Computed values

NbFeAl2 in P4/mmm; r²SCAN; minimum iron–aluminum bond distance d_min: 2.46 Å; minimum niobium–aluminum bond distance d_min: 2.89 Å